Computed values

When Zn₂PdLaSi in Imm2 is calculated with DFT-r2SCAN, the density is 7.124 g/cm³, the mean distance to the nearest neighbour is 2.616 Å, the lattice constant a is 4.271 Å, the lattice constant b is 4.336 Å, the lattice constant c is 10.17 Å and the mean distance from the Pd site to its 4 nearest neighbours is 2.527 Å.
We ran DFT-PBEsol on ScSbSe₃ in Cc and found that its density is 5.090 g/cm³, its mean distance to the nearest neighbour is 2.716 Å, its lattice constant a is 12.68 Å, its lattice constant b is 6.655 Å, its lattice constant c is 6.924 Å and its β of the conventional cell is 115.6 °.
We ran DFT-r2SCAN on Ru₇Fe in Fm3̄m and found that its density is 11.79 g/cm³, its mean distance to the nearest neighbour is 2.669 Å, its lattice constant a is 7.548 Å and its mean distance from the Fe site to its 12 nearest neighbours is 2.669 Å.
We ran DFT-r2SCAN on VCuO₃ in Im3̄ (-3% biaxial strain in the (001) plane) and found that its density is 5.974 g/cm³, its mean distance to the nearest neighbour is 1.908 Å, its shortest distance from V to its first shell of neighbours is 1.855 Å, its longest distance from V to its first shell of neighbours is 1.929 Å and its strain normal to the (001) plane is 2.317 %.
We ran DFT-r2SCAN on InAg₇ in Fm3̄m and found that its density is 10.14 g/cm³, its mean distance to the nearest neighbour is 2.931 Å, its lattice constant a is 8.289 Å and its mean distance from the Ag site to its 12 nearest neighbours is 2.931 Å.
When NbIn₂SbO₈ in P2 is calculated with DFT-PBEsol, the density is 6.570 g/cm³, the mean distance to the nearest neighbour is 1.974 Å, the lattice constant a is 4.846 Å, the lattice constant b is 5.773 Å, the lattice constant c is 5.173 Å and the β of the conventional cell is 91.66 °.
We ran DFT-r2SCAN on Na₅HF₄ in C2/m and found that its density is 2.604 g/cm³, its mean distance to the nearest neighbour is 2.288 Å, its lattice constant a is 10.81 Å, its lattice constant b is 3.260 Å, its lattice constant c is 7.983 Å and its β of the conventional cell is 119.5 °.
When NiF₃ in Pm3̄m is calculated with DFT-PBEsol, the density is 3.820 g/cm³, the mean distance to the nearest neighbour is 1.846 Å, the lattice constant a is 3.691 Å and the mean distance from the Ni site to its 6 nearest neighbours is 1.846 Å.
We ran DFT-PBEsol on Ru3Ni in P4/mmm and found that its density is 11.84 g/cm³, its mean distance to the nearest neighbour is 2.588 Å, its lattice constant a is 2.631 Å, its lattice constant c is 7.330 Å and its mean distance from the Ru site to its 12 nearest neighbours is 2.627 Å.
We ran DFT-r2SCAN on CuMgSSe in R3m and found that its density is 3.840 g/cm³, its mean distance to the nearest neighbour is 2.370 Å, its lattice constant a is 3.905 Å, its lattice constant c is 39.06 Å and its mean distance from the Cu site to its 4 nearest neighbours is 2.357 Å.
When Zr₄HfC₄O in I4/mmm is calculated with DFT-r2SCAN, the density is 7.882 g/cm³, the mean distance to the nearest neighbour is 2.270 Å, the lattice constant a is 3.307 Å, the lattice constant c is 23.41 Å and the mean distance from the O site to its 6 nearest neighbours is 2.362 Å.
When La2Sn2Ge in Cmcm is calculated with DFT-r2SCAN, the density is 6.632 g/cm³, the mean distance to the nearest neighbour is 3.027 Å, the lattice constant a is 4.253 Å, the lattice constant b is 30.04 Å, the lattice constant c is 4.607 Å and the mean distance from the Sn site to its 3 nearest neighbours is 2.890 Å.
We ran DFT-PBEsol on VIn₂F₆ in C2/m (spins alternating (110) planes) and found that its density is 4.488 g/cm³ and its mean distance to the nearest neighbour is 1.979 Å.
We ran r2SCAN+D3(BJ) on C₁₀H₆As₄Se₄ in Fmmm and found that its density is 2.965 g/cm³, its mean distance to the nearest neighbour is 1.448 Å, its lattice constant a is 7.320 Å, its lattice constant b is 10.70 Å, its lattice constant c is 21.22 Å and its mean distance from the Se site to its first shell of neighbours is 1.470 Å.
We ran DFT-r2SCAN on FeY in P6₃/mmc and found that its density is 5.964 g/cm³, its mean distance to the nearest neighbour is 2.511 Å, its lattice constant a is 4.690 Å, its lattice constant c is 4.232 Å and its mean distance from the Fe site to its 2 nearest neighbours is 2.116 Å.
When Li2TeCl6 in P-31m (P-31m order with 33% unlike pairs) is calculated with r2SCAN+D3(BJ), the density is 3.096 g/cm³, the mean distance to the nearest neighbour is 2.575 Å, the lattice constant a is 6.737 Å and the lattice constant c is 9.666 Å.
When Sr3Mg3In2Ga in P-62m is calculated with DFT-r2SCAN, the density is 3.949 g/cm³, the mean distance to the nearest neighbour is 3.162 Å, the lattice constant a is 8.292 Å, the lattice constant c is 4.485 Å and the mean distance from the Sr site to its 11 nearest neighbours is 3.555 Å.
We ran DFT-r2SCAN on CdLi₂SiS₂Se₂ in Cc and found that its density is 3.532 g/cm³, its mean distance to the nearest neighbour is 2.297 Å, its lattice constant a is 11.23 Å, its lattice constant b is 7.939 Å, its lattice constant c is 7.940 Å and its β of the conventional cell is 90.72 °.
We ran DFT-r2SCAN on As₂Te₃ in R3̄c and found that its density is 5.805 g/cm³, its mean distance to the nearest neighbour is 2.838 Å, its lattice constant a is 7.230 Å, its lattice constant c is 20.20 Å and its mean distance from the As site to its 6 nearest neighbours is 2.908 Å. Experiment gives As2Te3 (C2/m) a density of 6 g/cm³ (300 K).
When HgCdTl₄Te₄ in P2/m is calculated with DFT-PBEsol, the density is 8.118 g/cm³, the mean distance to the nearest neighbour is 2.900 Å, the lattice constant a is 7.167 Å, the lattice constant b is 4.705 Å, the lattice constant c is 9.957 Å and the β of the conventional cell is 91.62 °.
When Ga₃Cd in Cmmm is calculated with DFT-PBEsol, the density is 7.128 g/cm³, the mean distance to the nearest neighbour is 2.911 Å, the lattice constant a is 5.994 Å, the lattice constant b is 8.587 Å, the lattice constant c is 2.911 Å and the mean distance from the Cd site to its 12 nearest neighbours is 2.982 Å.
When Rb₂TeO₂F₄ in I4/m (-2.25% uniaxial strain along [100]) is calculated with DFT-HSE06, the density is 3.775 g/cm³, the mean distance to the nearest neighbour is 2.122 Å and the mean transverse strain is 0.700 %.
When Sn₄SiC₃ in P6̄m2 is calculated with r2SCAN+rVV10, the density is 5.482 g/cm³, the mean distance to the nearest neighbour is 2.271 Å, the lattice constant a is 3.892 Å, the lattice constant c is 12.44 Å and the mean distance from the Sn site to its 3 nearest neighbours is 2.271 Å.
We ran DFT-r2SCAN on Pt4Cd2InGa in P4/mmm and found that its density is 14.82 g/cm³, its mean distance to the nearest neighbour is 2.774 Å, its lattice constant a is 2.974 Å, its lattice constant c is 30.15 Å and its mean distance from the Cd site to its 12 nearest neighbours is 2.944 Å.